DFT results

DFT (r2SCAN) gives Zr2SrBa3O8 (Amm2, orthorhombic) (remark: doubtful) a hole effective mass m_h* harmonically averaged over directions of 1.979 m₀. DFT (PBEsol) gives BaCl2 (P-62m, hexagonal) (-0.5% uniaxial strain along [11-20]) a hole effective mass m_h* harmonically averaged over directions of 1.085 m₀, an E(ε) − E(0) of 0.087 meV/atom and a tension-positive uniaxial stress of -0.200 GPa. rev-vdW-DF2 predicts that Ge4SSe2Te (Pm, monoclinic) (-3% uniaxial strain along [010]) has a hole effective mass m_h* harmonically averaged over directions of 0.559 m₀, an E(ε) − E(0) of 3.740 meV/atom and a tension-positive uniaxial stress of -1.649 GPa. PBEsol+D3(BJ) predicts that Na2S (P63/mmc, hexagonal) (at 4 GPa) has a hole effective mass m_h* harmonically averaged over directions of 0.535 m₀.